Simulation summary

The reaction HfCl4 → HfCl3* + Cl* on aminated (001) facet of monoclinic HfO<sub>2</sub> with bridge sites occupied by NH<sub>2</sub> at 3.8 groups/nm² and OH at 3.8 groups/nm² (1.06 nm² surface unit cell) was studied in ωB97M-V//r2SCAN+rVV10 (remark: r2SCAN+rVV10 missed its lab check on barriers; a lower path may exist; the slab has a lower form), where its transition-state energy relative to the adsorbed state equals 1.76 eV and its energy of the transition state with respect to the separated reactants equals -0.84 eV.